Simulation summary

Compound; Symmetry; Functional; Remark; ΔE_mix vs. Fm-3m Ac and Fm-3m La [meV per atom]
LaAc; P4/mmm; rev-vdW-DF2; doubtful: it includes the strain energy of another functional's geometry; 9.273